Calculated properties

With r2SCAN+rVV10, we obtain for In$_2$ZrI$_4$Cl$_2$ in C2/m an energy of formation of -1.11 eV per atom.
Calculations on $\mathrm{N_{S}}$ in strontium thiocyanate in C2/c with r2SCAN with HSE06 band edges yield a zero phonon line (electron capture at charge 0) of 3.31 eV, a relaxation energy (electron capture at charge 0) of 1.05 eV, a mean phonon energy (electron capture at charge 0) of 32 meV, a classical barrier to nonradiative capture (electron capture at charge 0) of 1.22 eV, an emission peak if radiative (electron capture at charge 0) of 2.26 eV and an emission width at 300 K (electron capture at charge 0) of 0.58 eV.
With DFT (r2SCAN), we obtain for the (001) surface of Sc4C2As in Cmcm (ending in ScAs over Sc) a work function of 3.66 eV.
Calculations on $\mathrm{Vac_{Zn}}^{0}$ in Sr$_2$ZnGe$_2$OS$_6$ in P-42$_1$m (in the zinc-rich limit) with DFT (r2SCAN) yield a defect formation energy of 3.99 eV.
Calculations on $\mathrm{F_{Se}}$ in barium yttrium copper selenide BaYCuSe$_3$ in Cmcm (Wyckoff position 8f (0, 0.36, 0.56)) with hybrid DFT (HSE06) yield a transition level above valence band (+1/0) of 1.74 eV and a transition level below conduction band (+1/0) of 0.04 eV.
Calculations on intermetallic TaW (001) in Imma (Ta-terminated, with W beneath) with DFT (r2SCAN) yield a surface energy of 3.07 J/m².
With DFT (r2SCAN), we obtain for the (103) surface of Ca4AsNSe in I4mm (ending in half a plane of Ca over Se and, on the other side, ending in half a plane of Ca over As) a mean surface energy of 0.92 J/m² and a mean tensile surface stress averaged over directions of -0.2 N/m.
With hybrid DFT (HSE06), we obtain for $\mathrm{F_{S}}$ in ZnAlAsS in R3m a transition level above valence band (+1/-1) of 1.75 eV and a transition level below conduction band (+1/-1) of 0.52 eV.
Calculations on intermetallic MoZn$_6$ (110) in Fm-3m (terminated by 4 Zn, with MoZn$_2$ beneath) with DFT (r2SCAN) yield a work function of 4.08 eV.
Calculations on ScGe$_2$TaO$_8$ (301) in I-4m2 (Ge-terminated, with TaO$_3$ beneath and, on the other side, Ge-terminated, with 2 O beneath) with DFT (r2SCAN) yield a mean surface energy of 1.27 J/m² and a mean tensile surface stress averaged over directions of 0.5 N/m.
Calculations on Cu vacancy in CuTiPSe5 in P-1 (site 2i at 0.04 0.35 0.37) with r2SCAN+rVV10 with HSE06 band edges (remark: further charges may be stable) yield a unpaired electrons (charge 0) of 1 and a unpaired electrons (charge -1) of 0.00.
Calculations on Cr and Rh on each other's sites in CrRh3 in Pm-3m (charge: 0) with DFT (r2SCAN) yield an energy to exchange two nearby atoms of 0.75 eV.
With r2SCAN with HSE06 band edges, we obtain for $\mathrm{Vac_{O}}$ in Mg$_2$(BO$_3$)F in Pnma (crystallographic site 4c, frac. coords. [0.03, 0.25, 0.86]) (remark: further charges may be stable) a transition level above valence band (+2/+1) of 2.79 eV, a transition level below conduction band (+2/+1) of 3.75 eV, a transition level above valence band (+1/0) of 3.40 eV, a transition level below conduction band (+1/0) of 3.14 eV, a transition level above valence band (0/-1) of 6.25 eV and a transition level below conduction band (0/-1) of 0.29 eV.
Calculations on a random substitutional alloy of Y$_{0.5}$Gd$_{0.5}$AlO$_3$ in Pnma with DFT (r2SCAN) yield a mixing energy of 1.7 meV/atom, an interaction parameter of 0.035 eV per shared site, a net spin moment of 0.00 μB/atom, a density of 6.40 g/cm³ and a volume above Vegard's law of 0.0 %.
Calculations on Be on B's site next to interstitial H in cubic BAs in F-43m with DFT (r2SCAN) yield a metastable transition level above valence band (0/-1) of 1.26 eV and a metastable transition level above valence band (-1/-2) of 1.16 eV.
With DFT (r2SCAN), we obtain for a neutral Co vacancy in Co2MnSn in Fm-3m (Co-rich) a unrelaxed formation energy of 0.68 eV and a change of net moment of 0.8 μB.